2H-SiC [P63mc], (11-20) surface, 6.2 Å film, hydrogen-capped by MACE-MPA-0 (machine-learned potential) -> E$_{surf}$ with the bulk solid and H$_{2}$ molecules as reference states -0.384 J/m^2
4H-Ge, (10$\bar{1}$0) facet, 10.4 Å film, hydrogen-capped by DFT (PBEsol) -> E$_{surf}$ with the bulk solid and H$_{2}$ molecules as reference states 0.315 J/m^2